Computed values

* Mg_3 cluster on the clean GaAs(110) surface, most favorable lying-down configuration: r2SCAN+rVV10 (remark: may include a change of the surface itself; the flat form isn't level) d_min(Mg-Mg) in the cluster 3.00 angstrom, shortest interatomic distance to As in the surface 2.59 angstrom, Q_Bader of the cluster 4.04 e, Hirshfeld net spin population N↑ − N↓ of the cluster 0.0 μB, E_adh (vs. isolated cluster at its as-adsorbed geometry, positive if bound) 4.56 eV